Simulation summary

When RbTl2NpBr6 (P21/c) is calculated with r²SCAN+U, the magnetization is 0.12 T. When Na3CuO3 (P42/mnm, no. 136) is calculated with r²SCAN + spin-orbit coupling, the VB spin splitting is 0.00 meV, the coefficient α of the SOC-induced valence-band spin splitting is 0.00 eV Å, the spin-orbit-induced spin splitting in the conduction band is 0.00 meV and the spin-splitting strength α in the conduction band is 0.00 eV Å.